At the HSE06 hybrid DFT level, the (001) facet of Ta6WC7 (space group #12) (13.9 Å slab) (remark: doubtful: it includes the strain energy of another functional's geometry) shows a γ_surf of 2.40 J m⁻².

According to PET-OMat-S (machine-learned potential), the (001) surface of Y2AgSe (space group Cmcm) (6.2 Å film) has a γ_surf of 0.91 J m⁻².

At the SevenNet-l3i5 (machine-learned potential) level, the (110) surface of Sr2RuH6 (space group Fm-3m) (8.0 Å film) shows a γ_surf of 0.42 J m⁻².

According to PET-OMat-S (machine-learned potential), the (110) surface of Mn2Al (space group I4/mmm) (9.7 Å film) has a γ_surf of 2.31 J m⁻².

According to DFT (PBEsol), the (10-10) facet of LaScPd2Ga2 (space group #164) (15.4 Å slab) has a γ_surf of 1.63 J m⁻².

According to DFT-LDA, the (010) facet of Au8CuGe2 (space group #12) (5.3 Å slab) (remark: doubtful: it includes the strain energy of another functional's geometry) has a γ_surf of 1.41 J m⁻².

At the DFT (PBEsol) level, the (11-20) facet of Au2AgCuIn (space group #160) (5.9 Å slab) shows a γ_surf of 0.87 J m⁻².

According to optPBE-vdW, the (10-11) surface of MgZn2N2 (space group P-3m1) (5.1 Å film) (remark: doubtful: it includes the strain energy of another functional's geometry) has a γ_surf of 0.93 J m⁻².

According to MEAM (force field), the (110) surface of MnFe3Ni (space group I4mm) (5.9 Å film) has a γ_surf of 2.02 J m⁻².

At the r2SCAN meta-GGA level, the (100) surface of BaSn2Ge2 (space group I4/mmm) (7.4 Å film) shows a γ_surf of 0.36 J m⁻².

At the DFT (PBEsol) level, the (010) surface of ScCoP (space group Pnma) (7.4 Å film) shows a γ_surf of 2.30 J m⁻².

At the DFT (PBEsol) level, the (100) surface of TbOCl (space group P4/nmm) (5.8 Å film) shows a γ_surf of 0.87 J m⁻².

According to HSE06 hybrid DFT, the (100) facet of WVO4 (space group #113) (9.4 Å slab) (remark: doubtful: it includes the strain energy of another functional's geometry) has a γ_surf of 0.88 J m⁻².

According to HSE06 hybrid DFT, the (010) facet of Pb3CdSSe3 (space group #8) (4.2 Å slab) has a γ_surf of 0.14 J m⁻².

According to vdW-DF-cx, the (110) facet of Mn2CoSb (space group #216) (4.2 Å slab) (remark: doubtful: it includes the strain energy of another functional's geometry) has a γ_surf of 1.69 J m⁻².

According to DFT (PBEsol), the (100) facet of Ag3AsS4 (space group #121) (5.6 Å slab) has a γ_surf of 0.36 J m⁻².

According to rev-vdW-DF2, the (10-10) surface of Mg3Y3AuCu2 (space group P-62m) (6.4 Å film) (remark: doubtful: it includes the strain energy of another functional's geometry) has a γ_surf of 1.28 J m⁻².

According to DFT (PBEsol), the (110) surface of Au2Ag7Ga2 (space group C2/m) (13.9 Å film) has a γ_surf of 0.93 J m⁻².

According to DFT-LDA, the (0001) facet of IrAl3 (space group #194) (15.5 Å slab) has a γ_surf of 1.65 J m⁻².

At the DFT-LDA level, the (010) facet of Pd8AgZn2 (space group #71) (10.3 Å slab) (remark: doubtful: it includes the strain energy of another functional's geometry) shows a γ_surf of 1.90 J m⁻².

According to HSE06 hybrid DFT, the (001) facet of TiTaMo2 (space group #63) (4.5 Å slab) (remark: doubtful: it includes the strain energy of another functional's geometry) has a γ_surf of 2.70 J m⁻².

According to DFT (PBEsol), the (110) surface of NbRuNiAl (space group F-43m) (4.3 Å film) has a γ_surf of 2.15 J m⁻².

At the LAK level, the (110) surface of CsK2Sb (space group Fm-3m) (9.1 Å film) (remark: doubtful: it includes the strain energy of another functional's geometry) shows a γ_surf of 0.32 J m⁻².

According to MS0, the (100) facet of Ag3Sn (space group #139) (8.4 Å slab) (remark: doubtful: it includes the strain energy of another functional's geometry) has a γ_surf of 0.85 J m⁻².

According to DFT (PBEsol), the (001) facet of Sr2NF (space group #227) (5.3 Å slab) has a γ_surf of 0.49 J m⁻².

At the AM05 level, the (110) facet of TiTaW2 (space group #216) (11.2 Å slab) (remark: doubtful: it includes the strain energy of another functional's geometry) shows a γ_surf of 2.97 J m⁻².

According to HSE06 hybrid DFT, the (11-20) surface of SrRhO6I (space group P312) (5.2 Å film) has a γ_surf of 0.98 J m⁻².

According to DFT (PBEsol), the (110) facet of V2MoMn (space group #216) (10.4 Å slab) has a γ_surf of 3.17 J m⁻².

At the PET-MAD-S 1.6 (machine-learned potential) level, the (100) surface of TlF3 (space group Pnma) (8.8 Å film) shows a γ_surf of 0.95 J m⁻².

According to r2SCAN meta-GGA, the (110) surface of BaGeAs2 (space group I-42d) (15.8 Å film) has a γ_surf of 0.43 J m⁻².

At the r2SCAN meta-GGA level, the (110) surface of MgHf2In3 (space group P4/mmm) (6.6 Å film) shows a γ_surf of 1.17 J m⁻².

At the r2SCAN meta-GGA level, the (0001) facet of Mn3Ga4 (space group #166) (6.5 Å slab) (remark: doubtful: it includes the strain energy of another functional's geometry) shows a γ_surf of 1.27 J m⁻².